CaSbN (space group No. 11) | HSE06 (remark: without LO-TO splitting) | highest Γ-point phonon frequency: 644 1/cm
In4AlPSb4 (space group No. 160), fixed Ga4AlPSb4 cell | PBEsol (remark: without LO-TO splitting) | highest Γ-point phonon frequency: 367 1/cm
MgZn3Zr4Rh4 (space group No. 107), -2.4% [001] uniaxial strain, lateral dimensions fixed | r2SCAN (remark: without LO-TO splitting) | highest Γ-point phonon frequency: 334 1/cm
TaTiW3 (space group I4mm) | SevenNet-l3i5 (machine-learned potential) (remark: without LO-TO splitting) | highest Γ-point phonon frequency: 230 1/cm
double perovskite Ba2ScTaO6 | PBEsol (remark: without LO-TO splitting) | highest Γ-point phonon frequency: 809 1/cm
In2Al3P2As3 (space group R3m) | PET-MAD-S 1.6 (machine-learned potential) (remark: without LO-TO splitting) | highest Γ-point phonon frequency: 435 1/cm
NbMoSe3Te (space group No. 156), (0001)-plane biaxial strain: -3%, cell clamped out of plane | rVV10 (remark: without LO-TO splitting) | highest Γ-point phonon frequency: 300 1/cm
TiAuGa2 (space group No. 123), fixed TiAuAl2 cell | r2SCAN (remark: without LO-TO splitting) | highest Γ-point phonon frequency: 255 1/cm
cubic NiP2 (space group No. 205) | r2SCAN (remark: without LO-TO splitting) | highest Γ-point phonon frequency: 492 1/cm
Ir2MnGa (space group P4/mmm), on the lattice of Ir2ZnGa | PBEsol (remark: without LO-TO splitting) | highest Γ-point phonon frequency: 287 1/cm
Cu2CoSiS4 (space group No. 121) | PBEsol (remark: not the ground state; without LO-TO splitting) | highest Γ-point phonon frequency: 464 1/cm
CdTlGaSe2Te2 (space group No. 5), fixed CdInGaSe2Te2 cell | r2SCAN (remark: without LO-TO splitting) | highest Γ-point phonon frequency: 241 1/cm
Cu2ZnSiS2Te2 (space group No. 5), ε_biax = +0.75% in the (001) plane | PET-MAD-S 1.6 (machine-learned potential) (remark: without LO-TO splitting) | highest Γ-point phonon frequency: 435 1/cm
In3Al3P5Bi (space group No. 156) | PET-MAD-S 1.6 (machine-learned potential) (remark: without LO-TO splitting) | highest Γ-point phonon frequency: 447 1/cm
CsAgO2 (space group No. 15) | r2SCAN (remark: without LO-TO splitting) | highest Γ-point phonon frequency: 592 1/cm
Pb2TeSe4S2 (space group C2) | r²SCAN+rVV10 (remark: without LO-TO splitting) | highest Γ-point phonon frequency: 274 1/cm
FeRh2In (space group No. 123), -4.5% [100] uniaxial strain, lateral dimensions fixed | r2SCAN (remark: without LO-TO splitting) | highest Γ-point phonon frequency: 261 1/cm
SrCu2O2 (space group No. 141), +2% strain applied along the [001] axis | r2SCAN (remark: without LO-TO splitting) | highest Γ-point phonon frequency: 597 1/cm
TiNiIn (space group P63/mmc) | PBEsol (remark: without LO-TO splitting) | highest Γ-point phonon frequency: 289 1/cm
AlB2N3 (space group No. 115), at 3 GPa | PBEsol (remark: without LO-TO splitting) | highest Γ-point phonon frequency: 1161 1/cm
L12 CrPt3 | HSE06 (remark: without LO-TO splitting) | highest Γ-point phonon frequency: 215 1/cm
ZrTiAg (space group No. 107), -1% strain applied along the [100] axis | HSE06 (remark: without LO-TO splitting) | highest Γ-point phonon frequency: 259 1/cm
Ge7Si (space group R3m) | PET-OMat-S (machine-learned potential) (remark: without LO-TO splitting) | highest Γ-point phonon frequency: 377 1/cm
δ′-Ti2N, (001)-plane biaxial strain: +2%, cell clamped out of plane | HSE06 (remark: without LO-TO splitting) | highest Γ-point phonon frequency: 646 1/cm